At the ωB97M-V with measured sublimation enthalpies level, the reaction Ru(C2H5)Cp(CO)2(g) + 7 O2(g) → Ru(s) + 7 CO2(g) + 2 CO(g) + 5 H2(g) (remark: this method missed its lab check) shows a ΔH_298K for the reaction of -28.21 eV.
At the CCSD(T) with measured sublimation enthalpies level, Mo(s) formation from MoO2Cl2(g) and 3 CH3CH(CH3)OH(g) with 3 CH3C(CH3)O(g), 2 HCl(g) and 2 H2O(g) as by-products shows a ΔH_298K for the reaction of 1.16 eV.